DFT results

[transition-state theory on HSE06-D3(BJ)//r²SCAN+rVV10] monoclinic HfO₂(-111) chlorinated to 2.3 Cl/nm² at terminal sites and 6.9 Cl/nm² at bridging sites, reaction Ru(dmbd)(CO)3 → Ru(dmbd)(CO)2* + CO (Ru(dmbd)(CO)3 = tricarbonyl(2,3-dimethylbutadiene)ruthenium), A = 1.31 nm², P = 10 Pa (remark: not checked against measurements; includes the strain of a crowded layer): decadic logarithm of the rate constant for release of the gaseous product from the surface in s⁻¹ at 250 °C = 12.9
[optB88-vdW//r²SCAN+rVV10] clean tungsten (110) surface, reaction C8H17S* + H2O → OctSH + OH* at a full inhibitor layer of 1-octanethiol (bound by OctSH → C8H17S* + ½ H2; 6.1 per nm²), surface cell area 1.48 nm² (remark: r2SCAN+rVV10 missed its lab check on layers' densities and losses): ΔE_rxn (separated reactants → adsorbed products) = 0.82 eV, reaction energy between isolated reactants and isolated products = 2.66 eV, reaction energy from the separated reactants to the separated products, with the surface annealed = 2.37 eV, energy required to desorb the gaseous product = 1.84 eV
[transition-state theory on r²SCAN+rVV10] bare TiN(100), bis(ethylcyclopentadienyl)ruthenium adsorbed on a full inhibitor layer of diethyl sulfide (bound by Et2S → C2H5S* + C2H5*; 2.2 per nm²), less one molecule per cell,, 1.78 nm² cell, gas at 10 Pa (remark: not checked against measurements; with estimated vibrations): log10 of the equilibrium fractional coverage by the intact molecule at 250 °C, ignoring reactions = -3.8
[rev-vdW-DF2//r²SCAN+rVV10] amorphous SiO₂ with 4.1 OH/nm², reaction [C6H5O3P]H* + MoO2Cl2 → [C6H5O3P]MoO2Cl* + HCl at a full inhibitor layer of phenylphosphonic acid (bound by PhPO3H2 + OH* → PC6H6O3* + H2O; 3.4 per nm²), less one molecule per cell,, surface cell area 1.45 nm² (remark: not checked against measurements; one patch of a glass that a learned potential made; the slab has a lower form): transition-state energy relative to the separated reactants = -0.23 eV, activation barrier relative to the adsorbed state = 0.94 eV
[rev-vdW-DF2//r²SCAN+rVV10] clean ruthenium (10-10) surface, inhibitor layer of (dimethylamino)trimethylsilane (bound by SiMe3(NMe2) → SiC5H14N* + ½ H2), surface cell area 0.92 nm² (remark: r2SCAN+rVV10 missed its lab check on layers' densities and losses; its electronic state is in doubt): mean reaction energy of the molecules added between 0 and 1.1 per nm² = -1.53 eV
[r²SCAN+rVV10] clean copper (111) surface, reaction [C4H9S]* + CoCp(CO)2 → [C4H9S]Co(C5H5)(CO)* + CO (CoCp(CO)2 = dicarbonyl(cyclopentadienyl)cobalt) at a full inhibitor layer of butanethiol (bound by BuSH → C4H9S* + ½ H2; 6.1 per nm²), less one molecule per cell,, surface cell area 1.48 nm² (remark: not checked against measurements): ΔE_rxn (separated reactants → adsorbed products) = 0.96 eV, reaction energy between isolated reactants and isolated products = 1.36 eV
[transition-state theory on optB88-vdW//r²SCAN+rVV10] β-Si₃N₄(0001) with 6.0 Si-H/nm² and 6.0 NH/nm², reaction N-H* + Ru(tmm)(CO)3 → N-Ru(CO)3(tmm·H)* (Ru(tmm)(CO)3 = tricarbonyl(trimethylenemethane)ruthenium), A = 1.50 nm², P = 10 Pa (remark: r2SCAN+rVV10 missed its lab check on sticking probabilities; with estimated vibrations): log10 of the site-normalised net rate (s⁻¹) at 150 °C, parallel reactions not considered = -28.5, log10 of the site-normalised net rate (s⁻¹) at 250 °C, parallel reactions not considered = -23.4, log10 of the site-normalised net rate (s⁻¹) at 350 °C, parallel reactions not considered = -19.9, log10 of the site-normalised net rate (s⁻¹) at 450 °C, parallel reactions not considered = -17.3
[transition-state theory on r²SCAN+rVV10] amorphous Al2O3 with 7.2 OH per nm², carrying the product of O-H* + RuCp2 → O-Ru(C5H5)* + CpH, reaction Ru(C5H5)* + H2 → RuH(C5H5)* + H* (with that H on an atom that held the fragment), 1.11 nm² cell, gas at 10 Pa (remark: not checked against measurements; a bond of the adsorbed molecule is much longer than in the gas; one patch of a glass that a learned potential made; the slab has a lower form): Arrhenius activation energy of the surface reaction starting from the adsorbed state at 250 °C = 0.98 eV, log10 of the forward prefactor in s⁻¹ at 250 °C, with the adsorbed state as the initial state = 13.2, log10 of the rate constant from the adsorbed state in s⁻¹ at 250 °C = 3.7, log10 of the one-way (forward) rate per site in s⁻¹ at 250 °C, with no reverse reaction = -5.6
[r²SCAN+rVV10] Cu2O(100) with 5.6 bridging OH per nm² (a model of copper's native oxide), carrying the product of O-H* + CoCp2 → O-Co(C5H5)* + CpH, H2 adsorbed, surface cell area 1.43 nm² (remark: a bond of the adsorbed molecule is much longer than in the gas; the precursor's own reaction is doubtful): nearest-neighbour distance from the molecule's H to surface Co = 1.55 Å, maximum H-H bond elongation in the molecule upon adsorption = 22 %, net charge of the adsorbed molecule by Bader charge analysis = -0.08 e